r2SCAN+rVV10 gives the reaction Zr-O + H2O → Zr-OH + H-O of one molecule with one Zr-O bond in amorphous-phase ZrSiO4 (one site chosen for a low-lying transition state, bond length 2.09 Å, 5 O on the attacked Zr, 3 Zr on the leaving O at 98° and 149° to the bond, molecule alongside prior to reaction) (remark: a learned potential made the glass; other bonds change too) a distance from the attacked Zr to the leaving O of 2.14 Å, a distance from the attacked Zr to the molecule's O of 2.54 Å, a distance from the molecule's O to the transferred H of 0.98 Å and a distance from the leaving O to the transferred H of 2.47 Å. r2SCAN+rVV10 predicts that the reaction Zr-O + H2O → Zr-OH + H-O of one molecule with one Zr-O bond in amorphous Zr2Al2O7 (at one 2.38 Å bond picked as typical, with the attacked Zr bonded to 7 O, and the leaving O to 1 Al and 3 Zr at angles of 87°, 90° and 129° to the bond, in the product) (remark: a learned potential made the glass; other bonds change too; the molecule splits at another bond first; the attacked bond doesn't fully break) has a distance from the attacked Zr to the leaving O of 2.33 Å, a distance from the attacked Zr to the molecule's O of 2.42 Å, a distance from the molecule's O to the transferred H of 3.90 Å and a distance from the leaving O to the transferred H of 0.98 Å. r2SCAN+rVV10 gives the reaction Zr-O + H2O → Zr-OH + H-O of one molecule with one Zr-O bond in amorphous-phase ZrO2 (at one 1.96 Å bond picked for a low product, with the attacked Zr bonded to 6 O, and the leaving O to 2 Zr at an angle of 146° to the bond, with the molecule beside it, before it reacts) (remark: a learned potential made the glass; other bonds change too) a distance from the attacked Zr to the leaving O of 2.12 Å, a distance from the attacked Zr to the molecule's O of 2.34 Å, a distance from the molecule's O to the transferred H of 1.00 Å and a distance from the leaving O to the transferred H of 2.43 Å.